Computed values

[LDA] D019 Mn3Ga (P63/mmc, no. 194), Hf_Mn defect, 1/18 substitution (remark: not the ground state): density of states within about 0.4 eV of the Fermi level = 1.397 states/eV per atom, spin polarisation near the Fermi level = 29.93 %, net spin moment of the cell = 32.82 μB, largest spin moment on one atom = 2.301 μB
[PBEsol] L12 FePd3, Ru_Fe defect, 1/8 substitution (remark: doubtful): net spin moment of the cell = 32.86 μB
[MS1] stannite Cu2ZnGeSe4 (I-42m), Ir substituting for Cu, 1 in 8 (remark: doubtful: the moment doesn't fit the electron count, so bands are partly filled on this k-mesh): net spin moment of the cell = 1.036 μB, largest spin moment on one atom = 0.467 μB
[r²SCAN+rVV10] Nb2CoNi3 (P63/mmc), Ru substituting for Co, 1 in 6 (remark: doubtful: it includes the strain energy of another functional's geometry): substitution energy = -0.10 eV
[EAM (force field)] FeCoPt2(010) surface (Cm, no. 8), 8.0 Å thick: surface energy = 2.76 J/m2
[rMS-RPBEl] hexagonal YSi2, In_Y defect, 1/8 substitution: substitution energy = 3.46 eV
[vdW-DF3-opt1] SrCaO4 (C2/m), (010) surface, 9.5 Å film: calculated smallest direct gap = 2.100 eV
[MACE-MPA-0 (machine-learned potential)] SrAuAs (I41md, no. 109): volume = 25.8 Å³/atom
[PBEsol] Ga3N2P(10-10) surface (P31m, no. 157), 10.2 Å thick: ionization energy = 5.59 eV
[HSE06] Ca2Cu2Ga(010) surface (C2/c, no. 15), 11.1 Å thick: work function = 3.12 eV
[MACE-MPA-0 (machine-learned potential)] SrYPb6 (Fm-3m, no. 225), Va_Sr^× defect, pure-element reservoirs, 32-atom supercell: formation energy = 1.82 eV
[r2SCAN] Mg2RuFeO6 (R3, no. 146), Li_i^× defect, 40-atom supercell (remark: doubtful): largest spin moment on one atom = 3.842 μB
[SevenNet-l3i5 (machine-learned potential)] AuCu4Mg3Zn (Fmm2): bulk modulus = 86 GPa
[HSE06] RuNi3Cu2(11-20) surface (P3m1, no. 156), 7.6 Å thick: net magnetic moment = 0.55 μB/atom
[HSE06+D3] GaSBr (Pmn21, no. 31), 2D sheet, 2 ML: cleavage energy = 0.16 J/m2
[PBEsol] In5Ga3Te8 (I4/mmm), neutral In-on-Te antisite (next to 1 Ga and 5 In), 32-atom cell: density of states within about 0.4 eV of the Fermi level = 0.400 states/eV per atom